The reaction C4H9S* → C4H8 + S* + H* at a full inhibitor layer of butanethiol (bound by BuSH + NH2* → C4H9S* + NH3; 3.8 per nm²) on aminated monoclinic HfO₂(001) surface with 3.8 NH₂ and 3.8 OH groups per nm² (all in bridging sites) (1.06 nm² of surface per supercell) was studied in transition-state theory on ωB97M-V//r2SCAN+rVV10 (remark: r2SCAN+rVV10 missed its lab check on layers' densities and losses; a higher saddle may lie on the way; other bonds change too; the slab has a lower form; with estimated vibrations), where its log10 of the net rate per site in s⁻¹ at 150 °C, ignoring competing reactions equals -25.4, its log10 of the net rate per site in s⁻¹ at 250 °C, ignoring competing reactions equals -17.9, its log10 of the net rate per site in s⁻¹ at 350 °C, ignoring competing reactions equals -12.9 and its log10 of the net rate per site in s⁻¹ at 450 °C, ignoring competing reactions equals -9.2.